DFT results

NbHTeS (space group R3m) was studied in HSE06, where its calculated energy band gap equals 1.66 eV.
C13H15ClN2O6 (space group P21) was studied in r2SCAN with spin–orbit coupling, where its spin splitting ΔE_VB equals 0.00 meV and its conduction-band spin splitting equals 0.00 meV.
Within HSE06, Fr2TlLaCl6 (space group Fm-3m) is found to have a calculated minimum direct band gap of 4.88 eV, a calculated band gap with SOC of 4.63 eV and a calculated smallest same-k valence-to-conduction gap with SOC of 4.63 eV.
Within r2SCAN+rVV10, SrPbS2 (space group P4/mmm) is found to have a convex hull distance ΔE_hull of 0.0 meV atom⁻¹, an E_coh of 4.39 eV per atom, a mass per unit volume of 5.58 g/cc and an E_form (SOC) of -1.529 eV per atom.